Formula	System	Theory	Remark	Thermodynamic transition level ε(-1/-2) relative to the 4H-SiC valence band maximum [eV]	Thermodynamic transition level ε(-2/-3) relative to the 4H-SiC valence band maximum [eV]
Si vacancy near the SiO₂/4H-SiC(1-100) interface	on the 4H-SiC side, 3.7 Å from interface 1, site with 4 C nearest neighbors	DFT (r2SCAN)	one site in one model; the same calculation in HSE06 missed its lab check	1.88	2.50